{"compound": "tetragonal Mg6 Ni1 Pd4 Pt1", "space_group": "I4/mmm", "system": "uniaxially strained by -0.8% along [001]", "method": "MACE-MPA-0 (machine-learned potential)", "remark": "doubtful: it relaxed to a cell whose proportions differ from the given one's by over 8%; without LO-TO splitting", "maximum zone-center phonon frequency (no LO-TO splitting) [1/cm]": 286}
{"compound": "tetragonal Au1 Cu1 Sn1", "space_group": "I4/mmm", "system": "uniaxially strained by +3% along [110]", "method": "r2SCAN", "average Poisson strain [%]": -0.979}
{"compound": "Mg2Ir3Sb", "space_group": "P-3m1", "method": "HISS+SOC", "near-Fermi-level density of states (DOS, window half-width ≈ 0.2 eV) [states/eV per atom]": 0.198}
{"compound": "Cu2Sc2STe3", "space_group": "C2", "method": "optB88-vdW", "volume [Å3/atom]": 23.9}